Computed values

DD-RSH-CAM gives a sodium-site vacancy in moskvinite KNa<sub>2</sub>YSi<sub>6</sub>O<sub>15</sub> (remark: further charges may be stable) an acceptor level (0/1−) above E<sub>v</sub> of 3.06 eV and an acceptor level (0/1−) below E<sub>c</sub> of 6.53 eV. r²SCAN with HSE06 band edges gives Cs vacancy in CsNO2 [P3121] (remark: further charges may be stable) an acceptor level (0/1−) above E<sub>v</sub> of 1.94 eV and an acceptor level (0/1−) below E<sub>c</sub> of 2.35 eV. DFT (r2SCAN) gives the (010) surface plane of orthorhombic Nb<sub>4</sub>RhIr<sub>3</sub> intermetallic [Pmmm, no. 47] (Nb<sub>2</sub>Ir<sub>2</sub>-terminated, with Nb<sub>2</sub>RhIr beneath) a work function φ of 4.5 eV. hybrid DFT (HSE06) predicts that a substitutional magnesium impurity at the lanthanum site in rhombohedral SrLaAsSe [R3m, no. 160] has an acceptor level (0/1−) above E<sub>v</sub> of 0.03 eV and an acceptor level (0/1−) below E<sub>c</sub> of 1.33 eV. hybrid DFT (HSE06) predicts that the (0001) surface of SrIr2O6 [P-31m] (ending in half a plane of Sr over 3 O, from the bulk band edges) has a valence band maximum below the vacuum level of 3.8 eV. DD-RSH-CAM predicts that a sulfur-site vacancy in rhombohedral ordered Hf<sub>0.75</sub>Zr<sub>0.25</sub>S<sub>2</sub> [R-3m, no. 166] (Wyckoff position 18h (0.17, 0.83, 0.09)) (remark: further charges may be stable) has a double donor level (2+/1+) above E<sub>v</sub> of 1.86 eV, a double donor level (2+/1+) below E<sub>c</sub> of 0.09 eV, a donor level (1+/0) above E<sub>v</sub> of 1.92 eV and a donor level (1+/0) below E<sub>c</sub> of 0.02 eV. hybrid DFT (HSE06) gives a substitutional nickel impurity at the hafnium site in rhombohedral Sr<sub>7</sub>Hf(BO<sub>3</sub>)<sub>6</sub> [R-3, no. 148] (remark: further charges may be stable) an acceptor level (0/1−) above E<sub>v</sub> of 1.13 eV, an acceptor level (0/1−) below E<sub>c</sub> of 5.00 eV, a double acceptor level (1−/2−) above E<sub>v</sub> of 1.58 eV, a double acceptor level (1−/2−) below E<sub>c</sub> of 4.55 eV, a triple acceptor level (2−/3−) above E<sub>v</sub> of 5.45 eV and a triple acceptor level (2−/3−) below E<sub>c</sub> of 0.67 eV. r²SCAN with HSE06 band edges predicts that a substitutional fluorine impurity at the sulfur site in orthorhombic Cu<sub>2</sub>CdSiTe<sub>2</sub>S<sub>2</sub> [Fmm2, no. 42] (at the chemical potential limit most favorable to the defect) has a formation energy (charge +1, Fermi level at VBM) of 0.62 eV, a formation energy (charge 0, Fermi level at VBM) of 1.77 eV and a formation energy (charge -1, Fermi level at VBM) of 3.40 eV. r²SCAN+U gives a random alloy of Ca0.375Sr0.625V4O9 [P4/n] a mean magnitude of m<sub>s</sub>(V) inside atomic spheres of 0.70 μB. hybrid DFT (HSE06) gives a substitutional tin impurity at the bismuth site in rhombohedral bismuth indium telluride (BiInTe<sub>2</sub>) [R3m, no. 160] (remark: The perfect crystal gains by a distortion that a defect or a carrier set off in another calculation, so it is probably unstable at 0 K, and these numbers are for the undistorted form) an acceptor level (0/1−) above E<sub>v</sub> of 0.00 eV and an acceptor level (0/1−) below E<sub>c</sub> of 0.15 eV. r²SCAN+rVV10 predicts that the (100) surface of BaPd2Bi2 [P21/m] (ending in Bi over BaPdBi) has a work function φ of 3.8 eV. DD-RSH-CAM predicts that C on Ta's site in Ta3N5 [Cmcm] (site 8f at 0 0.13 0.56) has a transition level (3+/1−) above E<sub>v</sub> of 1.12 eV and a transition level (3+/1−) below E<sub>c</sub> of 1.23 eV. DFT (r2SCAN) predicts that a (114)-oriented tetragonal ordered PdPtSe<sub>0.5</sub>S<sub>1.5</sub> surface [P-4m2, no. 115] (Pd<sub>2</sub>Pt<sub>2</sub>SeS<sub>3</sub>-terminated, with Pd<sub>2</sub>Pt<sub>2</sub>SeS<sub>3</sub> beneath) has a surface formation energy of 0.9 J m⁻². r²SCAN with HSE06 band edges gives Ga on Ge's site in diamond-cubic Ge [Fd-3m] (in the growth that favours it most) a formation energy (charge 0, Fermi level at VBM) of 0.17 eV and a formation energy (charge -1, Fermi level at VBM) of 0.18 eV. hybrid DFT (HSE06) gives a complex of a substitutional yttrium impurity at the zirconium site and a substitutional magnesium impurity at the hafnium site in monoclinic ordered Hf<sub>0.5</sub>Zr<sub>0.5</sub>O<sub>2</sub> [Pc, no. 7] (alloy with ordered site occupancy) (remark: the host may rearrange around Mg_Hf–Y_Zr(+1); the host may rearrange around Mg_Hf(+1); a lower state of Mg_Hf(+1) may be missing; the host may rearrange around Y_Zr(+1)) a binding energy of the complex (> 0 is attractive) for Fermi level at the host's own trapped hole's level of 0.70 eV. DFT (r2SCAN) gives the (100) surface plane of monoclinic platinum phosphide (Pt<sub>5</sub>P<sub>2</sub>) [C2/c, no. 15] (P-terminated, with Pt beneath) a mean tensile surface stress (τ<sub>11</sub> + τ<sub>22</sub>)/2 of 2.4 N/m. DFT (r2SCAN) predicts that a (11-20)-oriented trigonal SbB<sub>2</sub>O<sub>4</sub>F surface [P3<sub>2</sub>, no. 145] (terminated by F (out of OF), with B (out of SbB<sub>2</sub>), O, Sb, half a plane of O and O beneath, from the bulk band edges) has a valence band maximum below the vacuum level of 7.5 eV. hybrid DFT (HSE06) gives a complex of a substitutional lutetium impurity at the hafnium site and a substitutional lanthanum impurity at the hafnium site in monoclinic HfO<sub>2</sub> (remark: shallow levels aren't counted) a q<sub>min</sub> (most negative stable charge) of -2 e. DFT (r2SCAN) predicts that the (001) surface plane of orthorhombic HoNiAl<sub>2</sub> intermetallic [Cmcm, no. 63] (Al-terminated, with HoNi beneath) has a work function φ of 4.1 eV. r²SCAN+rVV10 with HSE06 band edges predicts that monoclinic cesium actinium zirconium selenide (Cs<sub>2</sub>Ac<sub>2</sub>ZrSe<sub>6</sub>) [C2/m, no. 12] has a p-type pinning level above the valence band edge of 1.56 eV and an n-type pinning energy below the conduction band minimum of 0.35 eV. DFT (r2SCAN) gives orthorhombic calcium yttrium sulfide (CaY<sub>2</sub>S<sub>4</sub>) [Pnma, no. 62] a formation enthalpy of -2.4 eV per atom. r²SCAN with HSE06 band edges gives Ge vacancy in ternary skutterudite Rh2Ge3Se3 [R-3] (site 18f at 0.01 0.17 0.84) (remark: further charges may be stable) a spectral width of the emission at T = 300 K (e⁻ capture, initial q = -1) of 0.18 eV. hybrid DFT (HSE06) gives a (001)-oriented monoclinic C<sub>2</sub>H<sub>8</sub>Cl<sub>2</sub>CuN<sub>4</sub> surface [C2/c, no. 15] (NCl-terminated, with Cu beneath, from the bulk band edges) a valence band maximum below the vacuum level of 7.2 eV. r²SCAN+rVV10 with HSE06 band edges gives a substitutional antimony impurity at the tin site in tetragonal silver cadmium tin sulfide (Ag<sub>2</sub>CdSnS<sub>4</sub>) [I-42m, no. 121] (at the chemical potential limit most favorable to the defect) a formation energy with the Fermi level at midgap of 0.60 eV.